DFT results

At the DFT-PBEsol level, trigonal MgCd₂S₃ (P3̄m1, #164) (-1.5% biaxial strain in (0001), no Poisson relaxation) shows a calculated E_g (direct) of 1.419 eV.

At the HSE06+D3(BJ) level, W2Mo2S7Se (P3m1) shows a calculated E_g (direct) of 1.841 eV, a hole conductivity effective mass (directional harmonic mean) of 0.743 mₑ, an isotropic shear modulus μ (Hill approximation) of 58.49 GPa, a modulus of elasticity (Hill average) of 139.7 GPa, an elastic stiffness c11 of 273.8 GPa and an elastic stiffness c12 of 60.30 GPa.

At the PBEsol0 level, cubic Rb₄AuCl₃ (Pm3̄m, #221) (in the unit cell of K₄AuCl₃) shows a calculated E_g (direct) of 4.879 eV.

At the r2SCAN+D3(BJ) level, orthorhombic AtCl₃ (Cmc2₁, #36) (+1.8% [100]/[001] shear strain) shows a calculated E_g (direct) of 1.577 eV.

At the DFT-HSE06 level, tetragonal LiAg₄H₅ (I4/m, #87) (in the unit cell of LiAg₄F₅) (remark: doubtful: this method may have relaxed the cell to another structure than the given one) shows a calculated E_g (direct) of 1.791 eV.

At the DFT-HSE06 level, cubic Au₃TaTe₄ (P4̄3m, #215) shows a calculated E_g (direct) of 1.995 eV.

According to evGW@r2SCAN, wolframite-type ScTaO₄ (-3% strain applied along the [010] axis) has a calculated E_g (direct) of 6.793 eV.

At the MGGAC level, rhombohedral Ir₄P₄Te₃S (R3, #146) ((0001)-plane biaxial strain: -1.5%) shows a calculated E_g (direct) of 2.066 eV.

At the DFT-HSE06 level, rhombohedral SnB₂TiO₆ (R3̄, #148) shows a calculated E_g (direct) of 3.429 eV.

According to DFT-HSE06, Sn5CdS6 (C2/m) (on the lattice of Pb5CdS6) has a calculated E_g (direct) of 0.932 eV.

According to HSE06+D3, monoclinic TeSe₂ (C2, #5) (-1.6% strain applied along the [010] axis) has a calculated E_g (direct) of 1.768 eV.

At the DFT-HSE06 level, Pb3HgSTe3 (R3m) shows a calculated E_g (direct) of 1.044 eV.